Computed values

Formula	Space group	Method	V/N [A^3/atom]
ordered Hf0.75Ti0.25P	P3m1	TM	17.0